crystal, space group, case, lab value, method, remark, result
MgCd2S3, Cm, -, -, PBE+D3(BJ), -, effective mass of electrons 0.18 m0
tetragonal SrTiO3, I4/mcm, "Ta(Ti), 1 out of 8", -, PBEsol, doubtful, total spin magnetic moment of the cell 0.245 μB; maximum local spin moment 0.035 μB
TaNbSe8, P422, "(110) facet, 12.5 Å thick film", -, PBEsol, -, calculated bandgap energy 0.00 eV
Ga2PSb, Pmn21, "(100) facet, 8.3 Å thick film", -, PBE+D3(BJ), -, calculated minimum vertical band gap 1.595 eV
Ga4TeSeS2, Cm, "sheet, 1 layer", -, MS2, doubtful, E_vac − E_CBM 3.93 eV
YInN2, P4/mmm, -, -, PET-OMat-S (machine-learned potential), -, maximum zone-centre phonon frequency ω_max of the modelled cell 454.7 cm^-1; mixing energy relative to YN and InN in the Fm-3m structure 30.79 meV/atom
TiNiSi4, R-3m, "(11-20) facet, 5.5 Å thick film", -, PBE, -, work function 4.65 eV
Mg6TeSeO12, R-3, -, -, PBEsol, -, atomic volume 10.7 Å^3/atom
Al2Se3, Cc, "(010) facet, 10.0 Å thick film", -, SCAN, -, E_vac − E_CBM 3.95 eV
Co2Pd, P-3m1, "Zn substituting for Co, 25% Zn", -, PBEsol, -, mean density of states in a window of roughly ±0.4 eV centred on EF 1.031 states/eV per atom; spin polarisation of the electronic states near the Fermi level -59.51 %; total spin magnetic moment of the cell 5.501 μB; maximum local spin moment 1.851 μB
AlSb, F-43m, "(110) facet, 13.1 Å thick film", "ionisation energy = 5.15 eV (single crystal, (110) face, photoelectric threshold)", PBE+D4, -, ionisation energy 4.93 eV
CaAu2Cd, -, "(110) film, ≈7 Å thick, Ca → Ag substitution at the outermost Ca sites", -, PBEsol, doubtful, mean density of states in a window of roughly ±0.2 eV centred on EF 0.421 states/eV per atom
ScAg2, I4/mmm, "(001) surface, 17.9 Å film", -, optB88-vdW, -, surface energy σ 1.56 J m-2
Co5Pd, Cm, -, -, PBEsol, -, mean density of states in a window of roughly ±0.4 eV centred on EF 0.926 states/eV per atom; spin polarisation of the electronic states near the Fermi level -62.32 %; maximum local spin moment 1.788 μB
Ga2TeSe, P63mc, "sheet, 1L", -, PBE+D3(BJ), -, effective mass of electrons 0.16 m0
InGa3GeO8, P1, "O(i)^{×}, 26-atom cell, μi = μi(pure element)", -, PBE+D3(BJ), doubtful: it includes the strain energy of another functional's geometry, energy of formation 1.73 eV